{"compound": "Zr₂Ti₂Mg₃Cd intermetallic", "space_group": "I4mm, tetragonal", "system": "Ta_Zr (site 2 of 2), 10% Ta doping", "method": "optB88-vdW", "density of states within about 0.4 eV of the Fermi energy [states/eV per atom]": 0.711}
{"compound": "Si₂CGe", "space_group": "P3m1, trigonal", "system": "As_C (site 2 of 2), 1 out of 8", "method": "LDA", "density of states within about 0.4 eV of the Fermi energy [states/eV per atom]": 0.129}
{"compound": "Ti3TaSi8", "space_group": "C222", "system": "Hf substituting for Ti (site 2 of 2), 1 in 6", "method": "GGA-PBE", "density of states within about 0.4 eV of the Fermi energy [states/eV per atom]": 0.281}
{"compound": "AlB2-type HfB₂", "space_group": "P6/mmm, hexagonal", "system": "v_Hf×, simulation box of 24 atoms", "method": "r²SCAN", "density of states within about 0.4 eV of the Fermi energy [states/eV per atom]": 0.146}
{"compound": "HfWCN", "space_group": "P3m1, trigonal", "method": "RPBE", "density of states within about 0.4 eV of the Fermi energy [states/eV per atom]": 0.381}
{"compound": "tantalum selenide TaSe₄", "space_group": "P4/mcc, tetragonal", "method": "LDA (VWN)", "density of states within about 0.4 eV of the Fermi energy [states/eV per atom]": 0.276}
{"compound": "TaP", "space_group": "P-6m2", "system": "Te substituting for P, under -1.2% of biaxial strain in the (0001) plane, 25% Te", "method": "GGA-PBEsol", "density of states within about 0.4 eV of the Fermi energy [states/eV per atom]": 0.339}
{"compound": "hafnium zirconium nitride Hf₃ZrN₄", "space_group": "Cmmm, orthorhombic", "system": "v_Zr×, simulation box of 32 atoms", "method": "GGA-PBE", "density of states within about 0.4 eV of the Fermi energy [states/eV per atom]": 0.272}
{"compound": "niobium tungsten sulfide NbWS₄", "space_group": "P6̄m2, hexagonal", "method": "GGA-PBE", "remark": "doubtful: the average over energy may be far from the value at the Fermi level itself, and can even change the other way", "density of states within about 0.4 eV of the Fermi energy [states/eV per atom]": 0.360}
{"compound": "tantalum niobium carbide TaNbC", "space_group": "P3m1, trigonal", "system": "B_C, 1 out of 9", "method": "GGA-PBE", "density of states within about 0.4 eV of the Fermi energy [states/eV per atom]": 0.401}
{"compound": "platinum nickel silicide PtNi₃Si₄", "space_group": "Pm, monoclinic", "method": "GGA-PBEsol", "density of states within about 0.4 eV of the Fermi energy [states/eV per atom]": 0.295}
{"compound": "rock-salt VC", "space_group": "Fm3̄m, cubic", "method": "optB88-vdW", "density of states within about 0.4 eV of the Fermi energy [states/eV per atom]": 0.552}
{"compound": "tantalum tungsten sulfide TaWS₄", "space_group": "P3̄m1, trigonal", "system": "S_W×, simulation box of 36 atoms", "method": "LAK", "remark": "doubtful", "density of states within about 0.4 eV of the Fermi energy [states/eV per atom]": 0.397}
{"compound": "GaAl₄ intermetallic", "space_group": "P1̄, triclinic", "system": "Bᵢ×, simulation box of 35 atoms", "method": "GGA-PBEsol", "density of states within about 0.4 eV of the Fermi energy [states/eV per atom]": 0.386}
{"compound": "ReW2O9", "space_group": "P-3m1", "method": "LDA", "density of states within about 0.4 eV of the Fermi energy [states/eV per atom]": 0.137, "alloy formation enthalpy from the Pm3̄m parent compounds ReO₃ and WO₃ [meV per atom]": -2.438}
{"compound": "B2 FeRh", "space_group": "Pm3̄m, cubic", "system": "Ag_Rh, 1 out of 16", "method": "GGA-PBEsol", "density of states within about 0.4 eV of the Fermi energy [states/eV per atom]": 1.092, "spin polarisation of the electronic states near the Fermi level [%]": -64.27, "net spin magnetic moment per cell [μB]": 65.24, "maximum site-projected spin moment [μB]": 3.111}
{"compound": "Hf₆Zr₈ON₁₃", "space_group": "P1̄, triclinic", "method": "GGA-PBEsol", "density of states within about 0.4 eV of the Fermi energy [states/eV per atom]": 0.311}
{"compound": "inverse Heusler Mn₂RuSi", "space_group": "F4̄3m, cubic", "method": "revTPSS", "remark": "doubtful", "density of states within about 0.4 eV of the Fermi energy [states/eV per atom]": 0.428, "maximum site-projected spin moment [μB]": 2.571}
{"compound": "tantalum tungsten selenide TaW₃Se₈", "space_group": "Pmm2, orthorhombic", "system": "Bi_Se (site 2 of 4), 6.25% Bi doping", "method": "GFN1-xTB (tight binding)", "density of states within about 0.4 eV of the Fermi energy [states/eV per atom]": 0.216}
{"compound": "Hf2Ti2NbN5", "space_group": "Cm", "system": "neutral Ti-on-Hf antisite (site 2 of 2), 30-atom cell", "method": "LDA", "density of states within about 0.4 eV of the Fermi energy [states/eV per atom]": 0.388}
{"compound": "tantalum niobium carbide Ta₂Nb₂C₃", "space_group": "R3m, rhombohedral", "system": "v_C× (next to 6 Ta), simulation box of 28 atoms", "method": "GGA-PBEsol", "density of states within about 0.4 eV of the Fermi energy [states/eV per atom]": 0.423}
{"compound": "HfZr₃CN₃", "space_group": "I4mm, tetragonal", "system": "O_N (next to 1 Hf and 5 Zr), 16.7% O doping", "method": "RPBE", "density of states within about 0.4 eV of the Fermi energy [states/eV per atom]": 0.274}
{"compound": "zirconium titanium nitride ZrTiN₂", "space_group": "Cmmm, orthorhombic", "method": "r²SCAN", "density of states within about 0.4 eV of the Fermi energy [states/eV per atom]": 0.383}
{"compound": "rhodium iridium oxide RhIrO₄", "space_group": "Cmmm, orthorhombic", "system": "v_Ir×, simulation box of 24 atoms", "method": "GGA-PBE", "density of states within about 0.4 eV of the Fermi energy [states/eV per atom]": 0.667}